With PBE, we obtain for TiCoNi₂Al₂ (space group P3m1) a density of states within about 0.2 eV of the Fermi level of 0.803 states/eV per atom.

Calculations on a (0 1 0)-oriented monoclinic copper(II) fluoride surface (space group P2₁/c) (4.6 Å slab) with r2SCAN+D3(BJ) yield a density of states within about 0.2 eV of the Fermi level of 0.843 states/eV per atom.

Calculations on a (1 0 0)-oriented NbWO₄ surface (space group P4̄2₁m) (4.9 Å slab) with PBEsol yield a density of states within about 0.2 eV of the Fermi level of 0.454 states/eV per atom.

With r2SCAN, we obtain for the (100) surface of MoP2 (space group C2/m) (3.7 Å film) a density of states within about 0.2 eV of the Fermi level of 0.620 states/eV per atom.

Calculations on a (1 0 0)-oriented monoclinic cobalt monogermanide surface (5.7 Å slab) with PBE yield a density of states within about 0.2 eV of the Fermi level of 0.830 states/eV per atom.

Calculations on the (001) surface of IrSn4 (space group Ccce) (6.3 Å film) with rev-vdW-DF2 (remark: doubtful) yield a density of states within about 0.2 eV of the Fermi level of 0.879 states/eV per atom.

With vdW-DF2, we obtain for a (1 0 0)-oriented monoclinic tungsten diphosphide surface (3.7 Å slab) a density of states within about 0.2 eV of the Fermi level of 0.596 states/eV per atom.

With r2SCAN, we obtain for the (11-20) surface of TaNbC2 (space group R-3m) (9.4 Å film) (remark: doubtful) a density of states within about 0.2 eV of the Fermi level of 0.335 states/eV per atom.

With PBEsol, we obtain for NaCl-type thorium monosulfide a density of states within about 0.2 eV of the Fermi level of 0.639 states/eV per atom.

Calculations on a (1 1 1)-oriented platinum surface (space group Fm3̄m) (4.6 Å slab) with PW91 yield a density of states within about 0.2 eV of the Fermi level of 2.277 states/eV per atom.

With PBE, we obtain for a (1 0 0)-oriented Ru₃Co surface (space group Imm2) (4.0 Å slab) a density of states within about 0.2 eV of the Fermi level of 1.385 states/eV per atom, a spin polarisation near the Fermi level of 2.72 % and a largest spin moment on one atom of 1.684 μB.

With PBEsol, we obtain for NiCuSb₂ (space group P3̄m1) a density of states within about 0.2 eV of the Fermi level of 0.388 states/eV per atom and a mean Fermi velocity of 7.282 10⁵ m/s.

With PBEsol, we obtain for Ta₂Co (space group I4/mcm) a density of states within about 0.2 eV of the Fermi level of 0.824 states/eV per atom.

With WC, we obtain for TaW₂MoN₄ (space group P3m1) a density of states within about 0.2 eV of the Fermi level of 0.325 states/eV per atom.

With PBEsol, we obtain for a thin (001)-oriented layer of indium (thickness of about 13 Å, with substitution of the outermost In by Zn) (remark: doubtful) a density of states within about 0.2 eV of the Fermi level of 0.404 states/eV per atom.

Calculations on a (0 0 1)-oriented CrB-type scandium monosilicide surface (7.3 Å slab) with PBE yield a density of states within about 0.2 eV of the Fermi level of 0.653 states/eV per atom.